Simulation summary

formula, symmetry, system, functional, mean outward shift of the defect site's first shell of neighbours [Å], largest shift of a host atom [Å]
rhombohedral Sn₃PtS₈, "R-3m, rhombohedral", "neutral tin antisite on the sulfur site (next to 1 Pt and 2 Sn), 24-atom host supercell", r²SCAN+D3(BJ), 0.101, 0.582
hexagonal La₆RuNi₄Al₃Sn, "P-6m2, hexagonal", "neutral ruthenium antisite on the nickel site (12-fold site), 30-atom host supercell", r²SCAN, 0.021, 0.047